| Formula | Space group | System | Theory | Remark | Result |
|---|---|---|---|---|---|
| TbMo6S8 | R-3 | - | r²SCAN | - | volume 18.2 Å³/atom |
| Al3RhCa2(10-10) surface | P63/mmc, hexagonal | terminated by Ca2Al over 2 Al | r²SCAN | - | surface energy 0.96 J/m2 |
| In2C3N6 | R-3c, rhombohedral | point defect N_In | r2SCAN with HSE06 band edges | - | transition level above valence band (+2/0) 0.27 eV; transition level below conduction band (+2/0) 3.10 eV; transition level above valence band (0/-1) 1.88 eV; transition level below conduction band (0/-1) 1.48 eV; transition level above valence band (-1/-2) 2.84 eV; transition level below conduction band (-1/-2) 0.53 eV |
| Ga3InN4(11-1) surface | Cm, monoclinic | terminated by InGaN2 over Ga2N2, from the bulk band edges | r²SCAN | - | ionization potential 5.12 eV |
| PdBa2O3 | Immm, orthorhombic | - | r²SCAN | - | nearest neighbours (Pd–O) 2.05 Å; nearest neighbours (Ba–O) 2.66 Å |
| monoclinic silicon diphosphate(110) surface | - | terminated by O over a half-occupied layer of O, O, PO, PO, a half-occupied layer of O and O, from the bulk band edges | HSE | - | electron affinity 3.81 eV |
| Y2VO8P(310) surface | I-4m2, tetragonal | terminated by O (out of YVO2) over O, O, YP and O, from the bulk band edges | HSE | - | electron affinity 4.00 eV |
| AlGa2Co(010) surface | Cmcm, orthorhombic | terminated by Al over 2 Ga | r²SCAN | - | moment within spheres of topmost atoms (Co) 0.83 μB |
| Li2Mg2P3O9N | P213 | C on O's site, site 12b at -0.01 0.63 0.1, in equilibrium with the phases into which the crystal would decompose | r2SCAN with HSE06 band edges | - | formation energy with Fermi level in mid gap 5.32 eV |
| IrBa2Ge | R3m, rhombohedral | - | r2SCAN+rVV10 | - | exfoliation energy 35.1 meV/Å²; exfoliation energy 144 meV/atom; layer states at Fermi level 1.10 per eV per atom; layer work function 2.72 eV; layer net moment 0.81 μB per formula unit |
| HfZrO4 (hafnium zirconate) | Pc, monoclinic | Al_Hf–Y_Hf pair, ordered alloy structure | r²SCAN | the host may rearrange around Al_Hf–Y_Hf(0) | transition level above valence band (0/-2) 0.63 eV |
| SnTeS4 | C2/m, monoclinic | - | r2SCAN+rVV10 | - | exfoliation energy 16.9 meV/Å²; exfoliation energy 68 meV/atom; layer ionisation energy 6.12 eV |